Calculated properties

(001)-oriented La₂Os surface in Pnma / DFT (r2SCAN) (remark: on (001), C next to La, H to La and Os) / dissociative adsorption barrier of gas-phase CH₄ (r2SCAN) 0.66 eV / CH₄ dissociation barrier relative to the adsorbed molecule at the r2SCAN level 0.78 eV / CH₄ dissociation TS energy (r2SCAN) 0.66 eV / E_ads(dissociated CH₄, adjacent fragments, r2SCAN) -0.60 eV
ZrOsTe in F-43m, (110) surface / DFT (r2SCAN) (remark: on (110), next to Os) / dissociative adsorption barrier of gas-phase CH₄ (r2SCAN) 0.27 eV / CH₄ dissociation barrier relative to the adsorbed molecule at the r2SCAN level 0.52 eV / CH₄ dissociation TS energy (r2SCAN) 0.27 eV
IrPt14CuSi8 in P-42m, (112) surface / DFT (r2SCAN) (remark: on the IrPt6Cu side of (112), next to Ir) / dissociative adsorption barrier of gas-phase CH₄ (r2SCAN) 0.34 eV / CH₄ dissociation barrier relative to the adsorbed molecule at the r2SCAN level 0.47 eV / CH₄ dissociation TS energy (r2SCAN) 0.34 eV / E_ads(dissociated CH₄, adjacent fragments, r2SCAN) -0.04 eV
(010)-oriented Y₂HfRu surface in Pnma / DFT (r2SCAN) (remark: on (010), next to Y) / dissociative adsorption barrier of gas-phase CH₄ (r2SCAN) 0.42 eV / CH₄ dissociation barrier relative to the adsorbed molecule at the r2SCAN level 0.59 eV / CH₄ dissociation TS energy (r2SCAN) 0.42 eV
(0001)-oriented Ta₄Fe₃ surface in P6/mmm / DFT (r2SCAN) (remark: on the first side of (0001), next to Ta) / dissociative adsorption barrier of gas-phase CH₄ (r2SCAN) 0.25 eV / CH₄ dissociation barrier relative to the adsorbed molecule at the r2SCAN level 0.42 eV / CH₄ dissociation TS energy (r2SCAN) 0.25 eV / E_ads(dissociated CH₄, adjacent fragments, r2SCAN) -0.84 eV
(101̄1)-oriented Pd₃Se₂ surface in R32 / DFT (r2SCAN) (remark: on (10−11), next to Pd) / dissociative adsorption barrier of gas-phase CH₄ (r2SCAN) 1.45 eV / CH₄ dissociation barrier relative to the adsorbed molecule at the r2SCAN level 1.55 eV / CH₄ dissociation TS energy (r2SCAN) 1.45 eV / E_ads(dissociated CH₄, adjacent fragments, r2SCAN) 1.14 eV
(100)-oriented LaNiIrGaGe surface in P4/nmm / DFT (r2SCAN) (remark: on (100), next to Ir) / dissociative adsorption barrier of gas-phase CH₄ (r2SCAN) 0.80 eV / CH₄ dissociation barrier relative to the adsorbed molecule at the r2SCAN level 0.99 eV / CH₄ dissociation TS energy (r2SCAN) 0.80 eV / E_ads(dissociated CH₄, adjacent fragments, r2SCAN) 0.24 eV
YTiGe in P4/nmm, (001) surface / DFT (r2SCAN) (remark: on (001), C next to Y, H to Ge and Y) / dissociative adsorption barrier of gas-phase CH₄ (r2SCAN) 1.2 eV / CH₄ dissociation barrier relative to the adsorbed molecule at the r2SCAN level 1.33 eV / CH₄ dissociation TS energy (r2SCAN) 1.20 eV
YTcN2 in Pnma, (103) surface / DFT (r2SCAN) (remark: on (103), next to Tc) / dissociative adsorption barrier of gas-phase CH₄ (r2SCAN) 0.25 eV / CH₄ dissociation barrier relative to the adsorbed molecule at the r2SCAN level 0.49 eV / CH₄ dissociation TS energy (r2SCAN) 0.25 eV
(100)-oriented ZrNi₈InGa₆ surface in P4/mmm / DFT (r2SCAN) (remark: on the ZrNi4Ga3 side of (100), C next to Zr, H to Ni and Zr) / dissociative adsorption barrier of gas-phase CH₄ (r2SCAN) 0.39 eV / CH₄ dissociation barrier relative to the adsorbed molecule at the r2SCAN level 0.72 eV / CH₄ dissociation TS energy (r2SCAN) 0.39 eV / E_ads(dissociated CH₄, adjacent fragments, r2SCAN) -0.42 eV
(0001)-oriented AlB2-type MgB₂ surface in P6/mmm / DFT (r2SCAN) (remark: on (0001), C next to Mg, H to B and Mg) / dissociative adsorption barrier of gas-phase CH₄ (r2SCAN) 1.21 eV / E_ads(dissociated CH₄, adjacent fragments, r2SCAN) -0.35 eV / CH₄ dissociation TS energy (r2SCAN) 1.21 eV
Sc4Ru2ZnGa in P4/mmm, (100) surface / DFT (r2SCAN) (remark: on the Sc2RuZn side of (100), C next to Sc, H to Ru and Sc) / dissociative adsorption barrier of gas-phase CH₄ (r2SCAN) 0.42 eV / CH₄ dissociation barrier relative to the adsorbed molecule at the r2SCAN level 0.56 eV / CH₄ dissociation TS energy (r2SCAN) 0.42 eV
(101)-oriented Zr₂Nb₃AlGeSi₂ surface in Pnma / DFT (r2SCAN) (remark: on (101), next to Nb and Zr) / dissociative adsorption barrier of gas-phase CH₄ (r2SCAN) 0.09 eV / CH₄ dissociation barrier relative to the adsorbed molecule at the r2SCAN level 0.41 eV / CH₄ dissociation TS energy (r2SCAN) 0.09 eV
Sr3ZrTi2N6 in Pmmn, (001) surface / DFT (r2SCAN) (remark: on (001), C next to Sr, H to N and Sr) / dissociative adsorption barrier of gas-phase CH₄ (r2SCAN) 0.47 eV / CH₄ dissociation barrier relative to the adsorbed molecule at the r2SCAN level 0.60 eV / CH₄ dissociation TS energy (r2SCAN) 0.47 eV
(111)-oriented CeCu₄Cd surface in F4̄3m / DFT (r2SCAN) (remark: on the Cu side of (111), C next to Ce, H to Ce and Cu) / dissociative adsorption barrier of gas-phase CH₄ (r2SCAN) 0.69 eV / CH₄ dissociation barrier relative to the adsorbed molecule at the r2SCAN level 1.01 eV / CH₄ dissociation TS energy (r2SCAN) 0.69 eV / E_ads(dissociated CH₄, adjacent fragments, r2SCAN) 0.12 eV
ThIr2As in Cmcm, (010) surface / DFT (r2SCAN) (remark: on the Th side of (010), C next to Th, H to Ir and Th) / dissociative adsorption barrier of gas-phase CH₄ (r2SCAN) 0.72 eV / CH₄ dissociation barrier relative to the adsorbed molecule at the r2SCAN level 0.89 eV / CH₄ dissociation TS energy (r2SCAN) 0.72 eV
(001)-oriented Ba₃ZrTi₂N₆ surface in Pmmn / DFT (r2SCAN) (remark: on (001), C next to Ba, H to Ba and N) / dissociative adsorption barrier of gas-phase CH₄ (r2SCAN) 0.38 eV / CH₄ dissociation barrier relative to the adsorbed molecule at the r2SCAN level 0.50 eV / CH₄ dissociation TS energy (r2SCAN) 0.38 eV
(100)-oriented Sr₅Ge₂ surface in C2/c / DFT (r2SCAN) (remark: on (100), next to Sr) / dissociative adsorption barrier of gas-phase CH₄ (r2SCAN) 0.91 eV / CH₄ dissociation barrier relative to the adsorbed molecule at the r2SCAN level 1.01 eV / CH₄ dissociation TS energy (r2SCAN) 0.91 eV / E_ads(dissociated CH₄, adjacent fragments, r2SCAN) -0.92 eV
(111)-oriented IrPtSi surface in F4̄3m / DFT (r2SCAN) (remark: on the Ir side of (111), next to Ir) / dissociative adsorption barrier of gas-phase CH₄ (r2SCAN) 0.66 eV / CH₄ dissociation barrier relative to the adsorbed molecule at the r2SCAN level 0.74 eV / CH₄ dissociation TS energy (r2SCAN) 0.66 eV / E_ads(dissociated CH₄, adjacent fragments, r2SCAN) 0.38 eV
(0001)-oriented Sc₅Bi₃ surface in P6₃/mcm / DFT (r2SCAN) (remark: on (0001), next to Sc) / dissociative adsorption barrier of gas-phase CH₄ (r2SCAN) 0.63 eV / CH₄ dissociation barrier relative to the adsorbed molecule at the r2SCAN level 0.96 eV / CH₄ dissociation TS energy (r2SCAN) 0.63 eV / E_ads(dissociated CH₄, adjacent fragments, r2SCAN) -0.70 eV